When Na2MnSnSe4 (space group I-4) (+1.2% [001] uniaxial strain) is calculated with PET-OMat-S (machine-learned potential) (remark: doubtful: it relaxed to a cell whose proportions differ from the given one's by over 8%), the ΔE vs. the undeformed cell is 0.060 meV/atom and the uniaxial stress (tension positive) is 0.056 GPa. We ran GGA-PBEsol on Fr2TiH6 (space group P-3m1) and found that its lowest optical phonon frequency at Γ (imaginary shown as negative) is -742.9 cm-1. When Ge2N2O (space group Imm2) (biaxially strained by +1% in the (100) plane) is calculated with r2SCAN+rVV10, the electron effective mass m* is 0.32 mₑ. We ran MS-B86bl on sulfur (space group P-1) (under 0.5 GPa pressure) and found that its calculated electronic band gap is 2.64 eV. As measured, S (native sulfur, Fddd) at ambient pressure has a band gap of 2.6 eV (approximate). We ran GGA-PBEsol on hafnium molybdate (space group P-3m1) and found that its electron effective mass m* is 0.81 mₑ. We ran BLYP on vanadium aluminum carbide (space group R3m) and found that its DOS near EF (about ±0.2 eV) is 0.559 states/eV per atom and its Fermi velocity averaged over the Fermi surface is 3.095 10⁵ m/s. When BaRhCoSn2 (space group P4/nmm) is calculated with HSE (remark: doubtful: it includes the strain energy of another functional's geometry), the formation energy per atom is -0.28 eV per atom. We ran PET-OMat-S (machine-learned potential) on Al4B3N6P (space group R3m) (remark: without LO-TO splitting) and found that its highest-frequency Γ mode without LO–TO splitting is 1105 cm-1. We ran PET-OMat-S (machine-learned potential) on Pt3Fe3Cu2 (space group Cmmm) and found that its volume is 13.5 Å³ per atom. When Cu2ZnGaTe4 (space group I-4) (-1% [100] uniaxial strain) is calculated with GGA-PBEsol, the volume is 26.2 Å³ per atom. We ran HSEsol on Y4Au2ZnGa (space group R-3m) and found that its volume is 22.6 Å³ per atom. When Ni2FeCo (space group I-4m2) is calculated with GGA-PBEsol, the net spin moment is 1.35 Bohr magnetons per atom. We ran MACE-MPA-0 (machine-learned potential) on Fe5Ni6Si (space group C2/m) and found that its formation energy per atom is -0.13 eV per atom. We ran LDA on Ba2YZrO6 (space group C2/m) (under 20 GPa pressure) (remark: doubtful: the average over energy may be far from the value at the Fermi level itself, and can even change the other way) and found that its DOS near EF (about ±0.2 eV) is 1.014 states/eV per atom. When ordered Al1.25Ga0.75NAs (space group Cm) is calculated with r²SCAN, the Debye temperature ΘD from the average sound velocity is 422.8 K. When Cs6OSe2 (space group P-3m1) (under 0.5 GPa pressure) is calculated with r²SCAN, the onset of the high-absorption region (α ≥ 10/μm) is 2.995 eV, the reflectivity at 589 nm is 14.62 %, the 589 nm refractive index is 2.238, the optical constant k at λ = 589 nm is 0.000, the 193 nm refractive index is 1.444 and the optical constant k at λ = 193 nm is 0.794. We ran GW (G₀W₀@r2SCAN) on CdHgZn4S6 (space group P3m1) and found that its calculated electronic band gap is 1.80 eV. When Ta6Zr6PdPt3 (space group R3) is calculated with OFR2, the DOS near EF (about ±0.4 eV) is 0.712 states/eV per atom. When Y2SnTe4 (space group Cm) (under 2 GPa pressure) is calculated with TASK (remark: doubtful), the electron effective mass m* is 0.45 mₑ. We ran GGA-PBEsol on ordered ZrPtSn0.25Ge0.25Si0.5 (space group Pm) (-2.4% [001] uniaxial strain) and found that its volume is 19.3 Å³ per atom. We ran GGA-PBEsol on Ge6S3Se2Te (space group Cm) and found that its minimum first-shell coordination distance d_min of S is 2.447 Å and its longest S–X distance (X = first-shell neighbor) is 3.104 Å. When WIrO4 (space group Cmmm) (biaxially strained by -1% in the (100) plane) is calculated with PET-OMAD-S (machine-learned potential), the volume is 10.8 Å³ per atom. We ran Hartree-Fock on CaNbVO6 (space group P-1) (P-1-type order, 67% pairs of dissimilar atoms) (remark: doubtful: it includes the strain energy of another functional's geometry) and found that its ΔE vs. Cm order is -9.256 meV/atom. We ran PET-OMat-S (machine-learned potential) on SnSi7C2Ge6 (space group R3m) (-0.8% biaxial strain in the (0001) plane) and found that its ΔE vs. the undeformed cell is 1.464 meV/atom and its direction-averaged in-plane stress σip (positive for tension) is -1.493 GPa. When CsCl-type neptunium monoselenide is calculated with GGA-PBEsol, the net spin moment is 2.31 Bohr magnetons per atom. We ran PET-MAD-S 1.6 (machine-learned potential) on ordered HgS0.5Se0.25Te0.25 (space group P3m1) and found that its arithmetic mean of the Voigt and Reuss shear moduli is 14.11 GPa, its VRH Young's modulus is 38.48 GPa, its C11 is 65.92 GPa, its C12 is 39.02 GPa, its C13 is 32.92 GPa and its C33 is 81.34 GPa. When Mg6MnAs2 (space group P-62m) (P-62m-type order, 42% pairs of dissimilar atoms) is calculated with mBEEF (remark: not the ground state; doubtful: it includes the strain energy of another functional's geometry), the configurational energy relative to the ordered P-62m structure containing 50% unlike pairs is 10.01 meV/atom. We ran MACE-MPA-0 (machine-learned potential) on Sn3Se4 (space group C2/m) (biaxially strained by -2% in the (001) plane) and found that its volume is 28.6 Å³ per atom. We ran HSEsol on MgNi5Sn (space group P4/mmm) and found that its DOS near EF (about ±0.2 eV) is 0.533 states/eV per atom. When C14H8Se2 (space group P21/c) is calculated with evGW0@r2SCAN, the calculated electronic band gap is 4.33 eV. We ran HSE06+D3 on carbon diselenide (space group Pnma) (remark: without LO-TO splitting) and found that its highest-frequency Γ mode without LO–TO splitting is 1332 cm-1. We ran HSE on KAcCl4 (space group Imma) and found that its ΔE vs. P4/mmm order is 12.08 meV/atom.